Computed values

r2SCAN on HSE06 geometries run on rutile titania, complex formed by the H interstitial and Ga replacing Ti, charge -1, spin 1/2, about C1 symmetry, nucleus: Ti with 6 O at 1.95 to 2.04 Å, with the most spin (remark: hardly checked against measurements for such a metal; the orbital term is left out, and may be large; in a test radical the isotropic part was over 25% off the all-electron value) finished: ⁴⁷Ti anisotropic hyperfine coupling b (A∥ = a + 2b) = 8.26 MHz
r2SCAN on HSE06 geometries run on HfZrO4 [Pc], Al on Hf's site next to Ti on Hf's site, polar orthorhombic phase, Hf and Zr in alternate (001) planes, charge -2, spin 1/2, about C1 symmetry, nucleus: Ti with 6 O at 1.98 to 2.19 Å, part of the defect and with the most spin (remark: transition-metal guests' couplings missed their lab check; the orbital term is left out, and may be large; in a test radical the isotropic part was over 25% off the all-electron value) finished: ⁴⁷Ti anisotropic hyperfine coupling b (A∥ = a + 2b) = 14.6 MHz
r2SCAN on HSE06 geometries run on wurtzite aluminium nitride [P63mc], complex formed by Ti replacing Al and Hf replacing Al, charge +1, spin 1/2, about Cs symmetry, nucleus: Ti with 4 N at 1.94 to 2.08 Å, part of the defect and with the most spin (remark: transition-metal guests' couplings missed their lab check; the orbital term is left out, and may be large; in a test radical the isotropic part was over 25% off the all-electron value) finished: ⁴⁷Ti anisotropic hyperfine coupling b (A∥ = a + 2b) = 13.0 MHz
DD-PBE0 on HSE06 geometries run on monoclinic zirconium oxide [P21/c], complex formed by Ti replacing Zr and Hf replacing Zr, charge -2, spin 1, about C1 symmetry, nucleus: Ti with 7 O at 2.15 to 2.34 Å, part of the defect and with the most spin (remark: transition-metal guests' couplings missed their lab check; the orbital term is left out, and may be large) finished: ⁴⁷Ti anisotropic hyperfine coupling b (A∥ = a + 2b) = -2.91 MHz
DD-PBE0 on HSE06 geometries run on rock-salt magnesia, complex formed by Ti replacing Mg and Sc replacing Mg, charge 0, spin 3/2, about C2v symmetry, nucleus: Ti with 6 O at 2.17 to 2.23 Å, part of the defect and with the most spin (remark: transition-metal guests' couplings missed their lab check; the orbital term is left out, and may be large) finished: ⁴⁷Ti anisotropic hyperfine coupling b (A∥ = a + 2b) = -2.19 MHz